compound & case & functional & remark & result \\
\hline
solid Ga2(C7H13N2)2(Me)4 (C7H13N2 has SMILES CC(C)[N-]C1=NCCC1) & hypothetical P21/c molecular crystal with 2 formula units in the primitive cell, packing taken from the Al analog & r²SCAN-D4//rev-vdW-DF2 & the same calculation in rev-vdW-DF2 missed its lab check on differences between like compounds; melting and decomposition are ignored; this method overstates metal-organics' vapor pressures, on average over tenfold & vapour pressure at 25 °C expressed as log₁₀(p/Pa) -0.7; vapour pressure at 75 °C expressed as log₁₀(p/Pa) 2.1; vapour pressure at 125 °C expressed as log₁₀(p/Pa) 4.1; solid–vapour equilibrium temperature at 1 Torr 349 K \\
solid MoF6 & molecular crystal, space group Pnma, 4 formula units per primitive cell & rev-vdW-DF2 & this method missed its lab check on differences between like compounds; melting and decomposition are ignored; the volume may be wrong, to judge by measurements; this functional's sublimation energies depend on the pseudopotentials & vapour pressure at -175 °C expressed as log₁₀(p/Pa) -4.7; vapour pressure at -125 °C expressed as log₁₀(p/Pa) 1.5; vapour pressure at -75 °C expressed as log₁₀(p/Pa) 4.5; vapour pressure at 25 °C expressed as log₁₀(p/Pa) 7.4; solid–vapour equilibrium temperature at 1 Torr 157 K \\
solid W(C5H5)(CF3)(CO)3 (CF3 has SMILES F[C-](F)F) & molecular crystal, space group P1, 1 formula unit per primitive cell, hypothetical packing copied from the Mo analogue & r²SCAN-D4//rev-vdW-DF2 & the same calculation in rev-vdW-DF2 missed its lab check on differences between like compounds; melting and decomposition are ignored; this method overstates metal-organics' vapor pressures, on average over tenfold & vapour pressure at 25 °C expressed as log₁₀(p/Pa) 0.0; vapour pressure at 50 °C expressed as log₁₀(p/Pa) 1.2; vapour pressure at 100 °C expressed as log₁₀(p/Pa) 3.1; vapour pressure at 150 °C expressed as log₁₀(p/Pa) 4.6; solid–vapour equilibrium temperature at 1 Torr 346 K \\
solid Sn(NO3)4 & molecular crystal, space group P21/c, 4 formula units per primitive cell & rev-vdW-DF2 & this method missed its lab check on differences between like compounds; melting and decomposition are ignored; this functional's sublimation energies depend on the pseudopotentials & vapour pressure at -25 °C expressed as log₁₀(p/Pa) -0.5; vapour pressure at 25 °C expressed as log₁₀(p/Pa) 2.3; vapour pressure at 75 °C expressed as log₁₀(p/Pa) 4.2; solid–vapour equilibrium temperature at 1 Torr 295 K \\
solid Ge2H6S (SMILES [GeH3][S][GeH3]) & molecular crystal, space group Pbcn, 8 formula units per primitive cell, hypothetical packing copied from the Si analogue & rev-vdW-DF2 & this method missed its lab check on differences between like compounds; melting and decomposition are ignored; this functional's sublimation energies depend on the pseudopotentials & vapour pressure at -100 °C expressed as log₁₀(p/Pa) -1.7; vapour pressure at -50 °C expressed as log₁₀(p/Pa) 2.0; vapour pressure at 0 °C expressed as log₁₀(p/Pa) 4.3; vapour pressure at 25 °C expressed as log₁₀(p/Pa) 5.1; solid–vapour equilibrium temperature at 1 Torr 225 K \\
Mo2Cl10 in the solid state & crystal of discrete molecules packed in C2/m, 3 f.u. in the primitive cell & rev-vdW-DF2 & this method missed its lab check on differences between like compounds; melting and decomposition are ignored; the crystal's vibrations may need more k-points; the crystal's electronic state is unsure; this functional's sublimation energies depend on the pseudopotentials & vapour pressure at 25 °C expressed as log₁₀(p/Pa) -1.6; vapour pressure at 50 °C expressed as log₁₀(p/Pa) -0.3; vapour pressure at 100 °C expressed as log₁₀(p/Pa) 1.8; vapour pressure at 150 °C expressed as log₁₀(p/Pa) 3.3; solid–vapour equilibrium temperature at 1 Torr 383 K \\
solid Co(C9H15O2)3 (C9H15O2 has SMILES CCCCC(C(C)=O)=C(C)[O-]) & molecular crystal, space group P-1, 2 formula units per primitive cell & rev-vdW-DF2 & this method missed its lab check on differences between like compounds; melting and decomposition are ignored; this method overstates metal-organics' vapor pressures, on average over tenfold; a very soft mode may overstate the entropy and pressure; this functional's sublimation energies depend on the pseudopotentials & vapour pressure at 25 °C expressed as log₁₀(p/Pa) -13.0; vapour pressure at 200 °C expressed as log₁₀(p/Pa) -0.1; vapour pressure at 250 °C expressed as log₁₀(p/Pa) 1.9; vapour pressure at 300 °C expressed as log₁₀(p/Pa) 3.7; solid–vapour equilibrium temperature at 1 Torr 528 K \\
GeBr4 in the solid state & crystal of discrete molecules packed in P21/c, 4 f.u. in the primitive cell & r²SCAN-D4//rev-vdW-DF2 & the same calculation in rev-vdW-DF2 missed its lab check on differences between like compounds; melting and decomposition are ignored & vapour pressure at -50 °C expressed as log₁₀(p/Pa) 1.8; vapour pressure at 0 °C expressed as log₁₀(p/Pa) 3.9; vapour pressure at 25 °C expressed as log₁₀(p/Pa) 4.7; vapour pressure at 50 °C expressed as log₁₀(p/Pa) 5.3; solid–vapour equilibrium temperature at 1 Torr 230 K \\
solid W(C3H5N)(MeCN)Cl4 (C3H5N has SMILES C=CC[N-2]) & molecular crystal, space group P21, 2 formula units per primitive cell, an ordered model of a disordered crystal & r²SCAN+rVV10//rev-vdW-DF2 & the same calculation in rev-vdW-DF2 missed its lab check on differences between like compounds; melting and decomposition are ignored; a free molecule has an imaginary mode & vapour pressure at 25 °C expressed as log₁₀(p/Pa) -6.6; vapour pressure at 125 °C expressed as log₁₀(p/Pa) -0.4; vapour pressure at 175 °C expressed as log₁₀(p/Pa) 1.6; vapour pressure at 225 °C expressed as log₁₀(p/Pa) 3.2; solid–vapour equilibrium temperature at 1 Torr 464 K \\
Ir4F20 in the solid state & hypothetical P21/c molecular crystal with 2 formula units in the primitive cell, packing taken from the Rh analog & r²SCAN+rVV10//rev-vdW-DF2 & the same calculation in rev-vdW-DF2 missed its lab check on differences between like compounds; melting and decomposition are ignored; the crystal's vibrations may need more k-points & vapour pressure at 25 °C expressed as log₁₀(p/Pa) -8.9; vapour pressure at 50 °C expressed as log₁₀(p/Pa) -6.8; vapour pressure at 100 °C expressed as log₁₀(p/Pa) -3.4; vapour pressure at 150 °C expressed as log₁₀(p/Pa) -0.8; solid–vapour equilibrium temperature at 1 Torr 501 K \\
solid SbI3 & molecular crystal, space group R-3, 2 formula units per primitive cell & PBE0-D4//rev-vdW-DF2 & the same calculation in rev-vdW-DF2 missed its lab check on differences between like compounds; melting and decomposition are ignored; the crystal's bond lengths may be wrong, to judge by measurements; the molecule's bonding changes as it leaves the crystal & vapour pressure at 25 °C expressed as log₁₀(p/Pa) -5.5; vapour pressure at 200 °C expressed as log₁₀(p/Pa) 1.9; vapour pressure at 250 °C expressed as log₁₀(p/Pa) 3.0; vapour pressure at 300 °C expressed as log₁₀(p/Pa) 4.0; solid–vapour equilibrium temperature at 1 Torr 483 K \\
solid Co(tBu-amd)2 & molecular crystal, space group Aea2, 2 formula units per primitive cell & PBE0-D4//rev-vdW-DF2 & the same calculation in rev-vdW-DF2 missed its lab check on differences between like compounds; melting and decomposition are ignored; this method overstates metal-organics' vapor pressures, on average over tenfold; a very soft mode may overstate the entropy and pressure & vapour pressure at 25 °C expressed as log₁₀(p/Pa) 2.7; vapour pressure at 75 °C expressed as log₁₀(p/Pa) 5.1; vapour pressure at 125 °C expressed as log₁₀(p/Pa) 7.0; solid–vapour equilibrium temperature at 1 Torr 289 K \\
solid Al3(NMe2)3H6 & crystal of discrete molecules packed in P21/c, 4 f.u. in the primitive cell & PBE0-D4//rev-vdW-DF2 & the same calculation in rev-vdW-DF2 missed its lab check on differences between like compounds; melting and decomposition are ignored; this method overstates metal-organics' vapor pressures, on average over tenfold & vapour pressure at 25 °C expressed as log₁₀(p/Pa) -0.9; vapour pressure at 100 °C expressed as log₁₀(p/Pa) 2.3; vapour pressure at 150 °C expressed as log₁₀(p/Pa) 3.7; vapour pressure at 200 °C expressed as log₁₀(p/Pa) 4.9; solid–vapour equilibrium temperature at 1 Torr 369 K \\
solid Ga(py)I3 & crystal of discrete molecules packed in P-1, 2 f.u. in the primitive cell & r²SCAN+rVV10//rev-vdW-DF2 & the same calculation in rev-vdW-DF2 missed its lab check on differences between like compounds; melting and decomposition are ignored; a very soft mode may overstate the entropy and pressure & vapour pressure at 25 °C expressed as log₁₀(p/Pa) -4.1; vapour pressure at 125 °C expressed as log₁₀(p/Pa) 0.9; vapour pressure at 175 °C expressed as log₁₀(p/Pa) 2.5; vapour pressure at 225 °C expressed as log₁₀(p/Pa) 3.8; solid–vapour equilibrium temperature at 1 Torr 436 K \\
solid Hf(C5H5)2(CH3Se)2 (CH3Se has SMILES C[Se-]) & molecular solid, SG P41212, 4 f.u./primitive cell & rev-vdW-DF2 & this method missed its lab check on differences between like compounds; melting and decomposition are ignored; this method overstates metal-organics' vapor pressures, on average over tenfold; this functional's sublimation energies depend on the pseudopotentials & vapour pressure at 25 °C expressed as log₁₀(p/Pa) -5.7; vapour pressure at 150 °C expressed as log₁₀(p/Pa) 0.6; vapour pressure at 200 °C expressed as log₁₀(p/Pa) 2.2; vapour pressure at 250 °C expressed as log₁₀(p/Pa) 3.5; solid–vapour equilibrium temperature at 1 Torr 470 K \\
HfI4 in the solid state & infinite chains, sp. gr. C2/c, primitive cell containing 4 f.u. & r²SCAN-D4//rev-vdW-DF2 & the same calculation in rev-vdW-DF2 missed its lab check on differences between like compounds; melting and decomposition are ignored; the crystal's vibrations may need more k-points & vapour pressure at 25 °C expressed as log₁₀(p/Pa) 0.5; vapour pressure at 150 °C expressed as log₁₀(p/Pa) 4.8; vapour pressure at 200 °C expressed as log₁₀(p/Pa) 5.8; vapour pressure at 250 °C expressed as log₁₀(p/Pa) 6.7; solid–vapour equilibrium temperature at 1 Torr 335 K \\
Cr(CO)6 in the solid state & orthorhombic molecular crystal, Pnma (No. 62), Z = 4 & r²SCAN-D4//rev-vdW-DF2 & the same calculation in rev-vdW-DF2 missed its lab check on differences between like compounds; melting and decomposition are ignored; this method overstates metal-organics' vapor pressures, on average over tenfold & vapour pressure at -50 °C expressed as log₁₀(p/Pa) -1.7; vapour pressure at 0 °C expressed as log₁₀(p/Pa) 1.4; vapour pressure at 25 °C expressed as log₁₀(p/Pa) 2.5; vapour pressure at 50 °C expressed as log₁₀(p/Pa) 3.5; solid–vapour equilibrium temperature at 1 Torr 289 K \\
Ga2I6 in the solid state & crystal of discrete molecules packed in P21/c, 2 f.u. in the primitive cell & PBE0-D4//rev-vdW-DF2 & the same calculation in rev-vdW-DF2 missed its lab check on differences between like compounds; melting and decomposition are ignored & vapour pressure at 25 °C expressed as log₁₀(p/Pa) -6.6; vapour pressure at 100 °C expressed as log₁₀(p/Pa) -2.4; vapour pressure at 150 °C expressed as log₁₀(p/Pa) -0.5; vapour pressure at 200 °C expressed as log₁₀(p/Pa) 1.0; solid–vapour equilibrium temperature at 1 Torr 517 K \\
solid Y2(C4H14NSi2)6 (C4H14NSi2 has SMILES C[SiH](C)[N-][SiH](C)C) & molecular crystal, space group P-1, 2 formula units per primitive cell & rev-vdW-DF2 & this method missed its lab check on differences between like compounds; melting and decomposition are ignored; this method overstates metal-organics' vapor pressures, on average over tenfold; this functional's sublimation energies depend on the pseudopotentials & vapour pressure at 25 °C expressed as log₁₀(p/Pa) -6.0; vapour pressure at 100 °C expressed as log₁₀(p/Pa) -0.3; vapour pressure at 150 °C expressed as log₁₀(p/Pa) 2.4; vapour pressure at 200 °C expressed as log₁₀(p/Pa) 4.5; solid–vapour equilibrium temperature at 1 Torr 418 K \\
solid Nb(NtBu)(NMe2)3 & molecular crystal in R-3 with Z = 2 in the primitive cell, ordered approximant of a disordered structure & PBE0-D4//rev-vdW-DF2 & the same calculation in rev-vdW-DF2 missed its lab check on differences between like compounds; melting and decomposition are ignored; this method overstates metal-organics' vapor pressures, on average over tenfold & vapour pressure at 25 °C expressed as log₁₀(p/Pa) 2.2; vapour pressure at 75 °C expressed as log₁₀(p/Pa) 4.2; vapour pressure at 125 °C expressed as log₁₀(p/Pa) 5.7; solid–vapour equilibrium temperature at 1 Torr 297 K \\
solid CH3GeNO (SMILES O=C=[N][GeH3]) & orthorhombic molecular crystal, Pnma (No. 62), Z = 4 & r²SCAN-D4//rev-vdW-DF2 & the same calculation in rev-vdW-DF2 missed its lab check on differences between like compounds; melting and decomposition are ignored & vapour pressure at -125 °C expressed as log₁₀(p/Pa) -3.1; vapour pressure at -75 °C expressed as log₁₀(p/Pa) 1.4; vapour pressure at -25 °C expressed as log₁₀(p/Pa) 4.0; vapour pressure at 25 °C expressed as log₁₀(p/Pa) 5.7; solid–vapour equilibrium temperature at 1 Torr 210 K \\
solid C4H9F3Si (SMILES C[Si](C)(C)C(F)(F)F) & crystal of discrete molecules packed in P21/m, 2 f.u. in the primitive cell & rev-vdW-DF2 & this method missed its lab check on differences between like compounds; melting and decomposition are ignored; this functional's sublimation energies depend on the pseudopotentials & vapour pressure at -100 °C expressed as log₁₀(p/Pa) -1.4; vapour pressure at -50 °C expressed as log₁₀(p/Pa) 2.1; vapour pressure at 0 °C expressed as log₁₀(p/Pa) 4.3; vapour pressure at 25 °C expressed as log₁₀(p/Pa) 5.1; solid–vapour equilibrium temperature at 1 Torr 223 K \\
solid W(C8H10)(CO)3 (C8H10 has SMILES Cc1cccc(C)c1) & molecular crystal, space group P21/m, 2 formula units per primitive cell, hypothetical packing copied from the Cr analogue & rev-vdW-DF2 & this method missed its lab check on differences between like compounds; melting and decomposition are ignored; this method overstates metal-organics' vapor pressures, on average over tenfold; this functional's sublimation energies depend on the pseudopotentials & vapour pressure at 25 °C expressed as log₁₀(p/Pa) -3.1; vapour pressure at 100 °C expressed as log₁₀(p/Pa) 0.7; vapour pressure at 150 °C expressed as log₁₀(p/Pa) 2.5; vapour pressure at 200 °C expressed as log₁₀(p/Pa) 3.9; solid–vapour equilibrium temperature at 1 Torr 412 K \\
solid BiCl3 & molecular crystal, space group Pnma & r²SCAN+rVV10//rev-vdW-DF2 & the same calculation in rev-vdW-DF2 missed its lab check on differences between like compounds; melting and decomposition are ignored; the crystal's bond lengths may be wrong, to judge by measurements; the molecule's bonding changes as it leaves the crystal & vapour pressure at 25 °C expressed as log₁₀(p/Pa) -7.3; vapour pressure at 175 °C expressed as log₁₀(p/Pa) 0.1; vapour pressure at 225 °C expressed as log₁₀(p/Pa) 1.5; vapour pressure at 275 °C expressed as log₁₀(p/Pa) 2.7; solid–vapour equilibrium temperature at 1 Torr 524 K \\
solid Zn(C8H14NO2)2 (C8H14NO2 has SMILES CCCN=C(C)C=C([O-])OC) & crystal of discrete molecules packed in P-1, 2 f.u. in the primitive cell & r²SCAN+rVV10//rev-vdW-DF2 & the same calculation in rev-vdW-DF2 missed its lab check on differences between like compounds; melting and decomposition are ignored & vapour pressure at 25 °C expressed as log₁₀(p/Pa) -7.3; vapour pressure at 125 °C expressed as log₁₀(p/Pa) -0.7; vapour pressure at 175 °C expressed as log₁₀(p/Pa) 1.5; vapour pressure at 225 °C expressed as log₁₀(p/Pa) 3.2; solid–vapour equilibrium temperature at 1 Torr 465 K \\
solid In(C9H19N)(C3HF6O)3 (C9H19N has SMILES CC1(C)CCCC(C)(C)N1, C3HF6O has SMILES [O-]C(C(F)(F)F)C(F)(F)F) & crystal of discrete molecules packed in P21/c, 4 f.u. in the primitive cell & PBE0-D4//rev-vdW-DF2 & the same calculation in rev-vdW-DF2 missed its lab check on differences between like compounds; melting and decomposition are ignored; this method overstates metal-organics' vapor pressures, on average over tenfold; a very soft mode may overstate the entropy and pressure & vapour pressure at 25 °C expressed as log₁₀(p/Pa) 0.1; vapour pressure at 75 °C expressed as log₁₀(p/Pa) 2.9; vapour pressure at 125 °C expressed as log₁₀(p/Pa) 5.0; vapour pressure at 175 °C expressed as log₁₀(p/Pa) 6.6; solid–vapour equilibrium temperature at 1 Torr 333 K \\
HfBr4 in the solid state & molecular crystal, space group Pa-3, 8 formula units per primitive cell, hypothetical packing copied from the Ti analogue & rev-vdW-DF2 & this method missed its lab check on differences between like compounds; melting and decomposition are ignored; the real compound may be bridged, and far less volatile; this functional's sublimation energies depend on the pseudopotentials & vapour pressure at -50 °C expressed as log₁₀(p/Pa) -0.2; vapour pressure at 0 °C expressed as log₁₀(p/Pa) 2.3; vapour pressure at 25 °C expressed as log₁₀(p/Pa) 3.3; vapour pressure at 50 °C expressed as log₁₀(p/Pa) 4.0; solid–vapour equilibrium temperature at 1 Torr 268 K \\
solid C3H9NOSi (SMILES CC(C)=NO[SiH3]) & crystal of discrete molecules packed in P21/c, 4 f.u. in the primitive cell & r²SCAN-D4//rev-vdW-DF2 & the same calculation in rev-vdW-DF2 missed its lab check on differences between like compounds; melting and decomposition are ignored & vapour pressure at -75 °C expressed as log₁₀(p/Pa) 1.0; vapour pressure at -25 °C expressed as log₁₀(p/Pa) 4.0; vapour pressure at 25 °C expressed as log₁₀(p/Pa) 5.9; solid–vapour equilibrium temperature at 1 Torr 215 K \\
solid Cr(acac)3 & molecular crystal, space group P21/c, 4 formula units per primitive cell & PBE0-D4//rev-vdW-DF2 & the same calculation in rev-vdW-DF2 missed its lab check on differences between like compounds; melting and decomposition are ignored; this method overstates metal-organics' vapor pressures, on average over tenfold & vapour pressure at 25 °C expressed as log₁₀(p/Pa) -2.4; vapour pressure at 75 °C expressed as log₁₀(p/Pa) 0.7; vapour pressure at 125 °C expressed as log₁₀(p/Pa) 3.1; vapour pressure at 175 °C expressed as log₁₀(p/Pa) 4.9; solid–vapour equilibrium temperature at 1 Torr 376 K \\
solid V(acac)2O & crystal of discrete molecules packed in P-1, 2 f.u. in the primitive cell & r²SCAN-D4//rev-vdW-DF2 & the same calculation in rev-vdW-DF2 missed its lab check on differences between like compounds; melting and decomposition are ignored; this method overstates metal-organics' vapor pressures, on average over tenfold & vapour pressure at 25 °C expressed as log₁₀(p/Pa) -5.3; vapour pressure at 125 °C expressed as log₁₀(p/Pa) 0.6; vapour pressure at 175 °C expressed as log₁₀(p/Pa) 2.5; vapour pressure at 225 °C expressed as log₁₀(p/Pa) 4.0; solid–vapour equilibrium temperature at 1 Torr 438 K \\
solid Cu2(C7H12N3)2 (C7H12N3 has SMILES C1CN=C2[N-]CCCN2C1) & crystal of discrete molecules packed in P21/c, 2 f.u. in the primitive cell & r²SCAN-D4//rev-vdW-DF2 & the same calculation in rev-vdW-DF2 missed its lab check on differences between like compounds; melting and decomposition are ignored; this method overstates metal-organics' vapor pressures, on average over tenfold; a very soft mode may overstate the entropy and pressure & vapour pressure at 25 °C expressed as log₁₀(p/Pa) -12.1; vapour pressure at 250 °C expressed as log₁₀(p/Pa) 0.5; vapour pressure at 300 °C expressed as log₁₀(p/Pa) 2.0; vapour pressure at 350 °C expressed as log₁₀(p/Pa) 3.2; solid–vapour equilibrium temperature at 1 Torr 580 K \\
solid Sc(iPr-guan)3 & molecular crystal, space group P-1, 2 formula units per primitive cell & r²SCAN+rVV10//rev-vdW-DF2 & the same calculation in rev-vdW-DF2 missed its lab check on differences between like compounds; melting and decomposition are ignored & vapour pressure at 25 °C expressed as log₁₀(p/Pa) -9.5; vapour pressure at 175 °C expressed as log₁₀(p/Pa) -0.4; vapour pressure at 225 °C expressed as log₁₀(p/Pa) 1.4; vapour pressure at 275 °C expressed as log₁₀(p/Pa) 2.8; solid–vapour equilibrium temperature at 1 Torr 523 K \\